{"compound": "Tl₂WOCl₅", "space_group": "I4mm", "method": "r2SCAN+U+rVV10", "net magnetic moment μ [Bohr magnetons per atom]": 0.00}